Computed values

According to PBEsol, YB4 [P4/mbm, #127] (r2SCAN structure) has a G/A (ballistic) across (001) of 0.328 ×10¹⁵ S/m², a G/A (ballistic) across (100) of 0.205 ×10¹⁵ S/m², a G/A (ballistic) across (110) of 0.200 ×10¹⁵ S/m², a G/A (ballistic) across (101) of 0.297 ×10¹⁵ S/m² and a G/A (ballistic) across (111) of 0.278 ×10¹⁵ S/m².